formula; space group; system; functional; remark; strontium-87 Fermi-contact hyperfine coupling [MHz]; axial part (A∥ − A_iso)/2 of the ⁸⁷Sr hyperfine interaction [MHz]
tetragonal O3SrTi; -; point defect Ru(Ti), charge +1, spin 3/2, about C1 symmetry, nucleus: Sr with 12 O at 2.66 to 2.85 Å, 3.4 Å from the atom with the most spin, mean of 3 alike; PBEsol on HSE06 geometries; "some of the distortion may be the host's own; the isotropic part lacks core polarization"; -0.79; -0.15
HfZrO4; Pc; C on O's site next to Sr on Hf's site, polar orthorhombic phase, Hf and Zr in alternate (001) planes, charge +1, spin 1/2, on the O site with 2 Hf and 2 Zr at a mean 2.19 Å, about C1 symmetry, nucleus: Sr with 7 O at 2.26 to 3.08 Å, part of the defect, 3.13 Å from the atom with the most spin; DD-PBE0 on HSE06 geometries; "this charge is never the stable one; the isotropic part lacks core polarization"; 0.54; -0.07
monoclinic HfO2; P2_1/c; (S(O)–Sr(Hf)) defect complex, charge +1, spin 1/2, on the O site with 3 Hf at a mean 2.08 Å, about C1 symmetry, nucleus: Sr with 6 O at 2.25 to 2.51 Å and 1 S at 2.74 Å, part of the defect, 2.74 Å from the atom with the most spin; DD-PBE0 on HSE06 geometries; "this charge is never the stable one; the isotropic part lacks core polarization"; -0.41; -2.15